## MnNiSi₂Y (I4̄m2, #119)
r2SCAN results
L*: 73
CIELAB red-green coordinate a*: 0.00
CIE 1976 b* coordinate: 1
CIELAB chroma: 1

## C₂GeMn₄Si (P6̄m2, #187)
r2SCAN results
L*: 78
CIELAB red-green coordinate a*: 4
CIE 1976 b* coordinate: 4
CIELAB chroma: 6

## InPt₄Sc₃ (Pmma, #51)
r2SCAN results
L*: 74
CIELAB red-green coordinate a*: 11
CIE 1976 b* coordinate: 24
CIELAB chroma: 26

## FeHf₂Ir (P4/mmm, #123)
r2SCAN results
L*: 74
CIELAB red-green coordinate a*: 3
CIE 1976 b* coordinate: 1
CIELAB chroma: 3

## AlYZn (P6̄m2, #187)
r2SCAN results
L*: 72
CIELAB red-green coordinate a*: 6
CIE 1976 b* coordinate: 7
CIELAB chroma: 9

## CHf₂P (R3̄m, #166)
r2SCAN results
L*: 69
CIELAB red-green coordinate a*: -1
CIE 1976 b* coordinate: 3
CIELAB chroma: 3

## La₃PdRh₈ (R3̄m, #166)
r2SCAN results
L*: 83
CIELAB red-green coordinate a*: 1
CIE 1976 b* coordinate: 5
CIELAB chroma: 5

## TiVW14 (Cmmm)
r2SCAN results
L*: 79
CIELAB red-green coordinate a*: 1
CIE 1976 b* coordinate: 3
CIELAB chroma: 3

## YRh5 (P6/mmm)
r2SCAN results
L*: 85
CIELAB red-green coordinate a*: 1
CIE 1976 b* coordinate: 1
CIELAB chroma: 2

## Pt₂Sb₄Sr₃ (C2/m, #12)
r2SCAN+rVV10 results
L*: 70
CIELAB red-green coordinate a*: 0.00
CIE 1976 b* coordinate: -5
CIELAB chroma: 5

## Sc2Pd8Si (Immm)
r2SCAN results
L*: 77
CIELAB red-green coordinate a*: 1
CIE 1976 b* coordinate: -1
CIELAB chroma: 2

## Ag₃Ba (Pnma, #62)
r2SCAN results
L*: 81
CIELAB red-green coordinate a*: 0.00
CIE 1976 b* coordinate: 3
CIELAB chroma: 3

## MoRhP (P-62m)
r2SCAN results
L*: 76
CIELAB red-green coordinate a*: 5
CIE 1976 b* coordinate: 0.00
CIELAB chroma: 5

## CaCd₂ (P6₃/mmc, #194)
r2SCAN results
L*: 88
CIELAB red-green coordinate a*: -5
CIE 1976 b* coordinate: 4
CIELAB chroma: 7

## hexagonal InSc₃ (P6₃/mmc, #194)
r2SCAN results
L*: 75
CIELAB red-green coordinate a*: 2
CIE 1976 b* coordinate: 7
CIELAB chroma: 7

## Ba₂GaIn₄Mg₃ (P4̄m2, #115)
r2SCAN results
L*: 80
CIELAB red-green coordinate a*: 1
CIE 1976 b* coordinate: -3
CIELAB chroma: 3